First-principles data

* the reaction SiH4* → SiH3* + H* on Si-terminated tetragonal WSi2(112) precovered with 14.5 Si per nm², 1.24 nm² cell: r²SCAN+rVV10//rev-vdW-DF2 (remark: the same calculation in rev-vdW-DF2 missed its lab check on clean surfaces' barriers; the surface itself rearranges; the layer rearranges into a lower form than its reference; an adsorbed state may be short-lived; the search may have missed a lower arrangement of the layer) activation barrier relative to the adsorbed reactant 0.44 eV
* CH₂ adsorbate on Ru(0001) predosed with 1.3 cod per square nanometre, 1.59 nm² cell, cod: 1,5-cyclooctadiene: rev-vdW-DF2 (remark: this method missed its lab check on clean surfaces) ΔE_f [CH₄(g)/H₂(g) reference] 0.47 eV
* monoclinic HfO2 in P21/c, C on O's site next to Mg on Hf's site, charge 0, spin 1, on the O site with 3 Hf at a mean 2.08 Å, about C1 symmetry, nucleus: Hf with 6 O at 2.09 to 2.18 Å and 1 C at 2.34 Å, 2.34 Å from the atom with the most spin: r²SCAN on HSE06 geometries (remark: the ground state is unsure; the isotropic part lacks core polarization) ¹⁷⁷Hf isotropic hyperfine parameter a_iso 46.3 MHz, axial part (A∥ − A_iso)/2 of the ¹⁷⁷Hf hyperfine tensor 4.66 MHz
* α-quartz SiO₂, interstitial Au atom (Auᵢ): r²SCAN (remark: this charge state isn't settled) nearest-neighbour Au–Si distance, charge state -2 2.46 Å
* tetragonal BaTiO₃ with F replacing O at the 180° domain wall on (100), with a and b clamped to SrTiO3, charge +1, defect at (0.5, 0.5, 0) of the non-polar parent's cell, one defect per 65 Å² of wall, wall moving held flat: r²SCAN on r²SCAN+rVV10 geometries (remark: not checked against measurements) barrier to domain-wall motion in the defect-free reference, same wall area 0.337 eV
* MoCl₅ on the clean Ti-terminated TiN(111) surface, coverage 1.08 per nm², intact: r²SCAN+rVV10 (remark: may include a change of the slab's magnetic state; the slab's magnetism is unchecked; the slab's magnetism is probably much exaggerated; at best metastable, as a reacted form is lower in r2SCAN+rVV10) sum of the net atomic Bader charges over the adsorbate -3.05 e, ΔWF on adsorption 0.73 eV, modulus of the adsorbate's Hirshfeld-projected spin magnetic moment 0.36 μB
* oxidative addition reaction CoH(PF₃)₃ + H₂ → CoH₃(PF₃)₃ in the gas phase: ωB97M-V//ωB97X-D3(BJ) (remark: this method missed its lab check on transition metals' reaction enthalpies) ΔH_rxn at 298 K -79.7 kJ mol⁻¹, reaction free energy ΔG at 100 °C and 1 bar -28.1 kJ mol⁻¹, reaction free energy ΔG at 200 °C and 1 bar -14.0 kJ mol⁻¹, reaction free energy ΔG at 300 °C and 1 bar 0.1 kJ mol⁻¹, reaction free energy ΔG at 400 °C and 1 bar 14.2 kJ mol⁻¹
* hydroxylated monoclinic ZrO₂(001) surface (7.5 bridging OH/nm²), Cl atom (in AlCl2; bonded to Al) of the adsorbed product of the step O-H* + AlCl3 → O-AlCl2* + HCl, coverage 0.93 per nm²: HSE06 ΔSCF on r²SCAN+rVV10 geometries (remark: not checked against measurements; the product may have lower forms) E_B(Cl 2p3/2) − E_B(Cl 2p3/2, Cl bonded to Al in AlCl₃ gas) -3.01 eV
* galena (PbS) in Fm3̄m, no. 225, Ca-on-Pb substitution (Ca(Pb)): DD-RSH-CAM nearest-neighbour Ca–S distance, charge state 0 2.86 Å, Ca dopant offset from the lattice site at q = 0 0.01 Å
* near-interfacial O_i defect in an a-Al₂O₃/a-SiO₂ stack, 2.6 Å into the amorphous Al2O3 from interface 1, bonded to 1 Al + 1 Si at charge +1, bonded to 1 Al + 1 Si at charge -2: r²SCAN (remark: one site in one model; the glass itself may hold the carrier; includes a wider rearrangement of the stack; the defect moves or rebonds away from this site; not converged with the cell's size; an unsure charge correction; its depth differs with its charge; the same calculation in HSE06 missed its lab check) E_t − E_v (-1/-2), a-Al₂O₃ 0.44 eV
* amorphous indium-zinc oxide (1:2 In:Zn), O atom (bonded to 1 In and 3 Zn; to 2 In and 2 Zn without the defect; 2.00 Å from the defect) at an O vacancy (charge +2; the missing O was bonded to 5 Zn; nearest metals Zn at 2.0 Å, Zn at 2.1 Å, Zn at 2.1 Å, Zn at 2.5 Å and Zn at 2.5 Å): HSE06 on r²SCAN geometries (remark: such values missed their lab check; a learned potential made the glass; includes a lasting rearrangement of the glass; the sign means little, as η is near 1) ¹⁷O QCC (C_Q) -2.38 MHz
* reaction RuCp2* → Ru(Cp)* + (Cp)* on Al-terminated RuAl(100) precovered with 16.1 H per nm², 1.61 nm² cell: rev-vdW-DF2 (remark: this method missed its lab check on clean surfaces' barriers; the saddle is mainly another motion than the bond's breaking; it binds differently on the clean surface; the clean surface's value is doubtful) difference in gas-referenced transition-state energy between the covered and clean surfaces (covered − clean) -1.46 eV
* bare Ta(110) surface, N atom (bonded to 2 C and Si, and to Ta of the surface; one of 2 alike) of intact adsorbed SiMe2(NMe2)2, coverage 0.81 per nm²: r²SCAN on r²SCAN+rVV10 geometries (remark: at best metastable, as a reacted form is lower) net Bader charge of the nitrogen atom in the ground state -1.50 e, N Bader charge (core-hole state, incl. hole charge) -1.33 e, Bader electrons gained by the adsorbate upon core-hole creation (overestimates the charge transfer) 0.44
* Ge4SeS3 in P-1, Sb on S's site, an ordered alloy, on the 2i site with 3 Ge neighbours at a mean 2.44 Å: DD-RSH-CAM (remark: may be too deep; a charge may not be stable; this method missed its lab check on levels) ZPL (e⁻ capture at q = 0) 1.12 eV, Franck–Condon relaxation energy on electron trapping by the 0 charge state 0.23 eV, average phonon energy for electron capture in charge state 0 18 meV, lower limit of the Huang-Rhys parameter for electron capture at q = 0 12.5, classical CC-diagram barrier to nonradiative electron trapping by a defect of charge 0 0.87 eV, luminescence band maximum for radiative capture of an electron by the defect with charge 0 0.89 eV
* CHCCCHCHO* + O* -> CHCCCHCO* + OH* on Rh (100): optB88-vdW//rev-vdW-DF2 (remark: the same calculation in rev-vdW-DF2 missed its lab check) activation barrier from reactants adsorbed at infinite separation 1.28 eV
* amorphous indium-gallium oxide (1:5 In:Ga), Ga atom (bonded to 4 O; 3.98 Å from the defect) at an O vacancy holding one H (charge +1; as H on metal; the missing O was bonded to 1 In and 2 Ga; nearest metals Ga at 1.6 Å, In at 2.3 Å, Ga at 2.7 Å, Ga at 2.9 Å and Ga at 3.2 Å): r²SCAN (remark: such values missed their lab check; a learned potential made the glass; includes a lasting rearrangement of the glass) ⁷¹Ga quadrupole coupling constant (C_Q) 12.1 MHz, EFG asymmetry parameter η 0.72